Simulation summary

Within r²SCAN, YZrCo₇(112̄0) [R3̄m] is found to have a surface energy γ of 2.13 J/m^2.